## amorphous InGaZnO4 of low density (5.53 g/cm³), O atom (bonded to 1 In and 2 Ga; 2.81 Å from the defect) at interstitial H (charge -1; as H on metal; nearest metals Ga at 1.5 Å, Ga at 2.5 Å, Zn at 2.8 Å, Ga at 3.3 Å and Ga at 3.4 Å)
DFT-r2SCAN results
remark: not checked against measurements; a learned potential made the glass; usually not the lowest form at this charge; includes a lasting rearrangement of the glass; without the cell's charged background, about 0.2 eV higher per unit of positive charge; with the core hole its sign may differ
O 1s BE shift (initial state only) vs. mean O BE of the defect-free film: 0.07 eV
initial-state oxygen 1s core-electron binding energy minus that of the same atom without the defect: -0.10 eV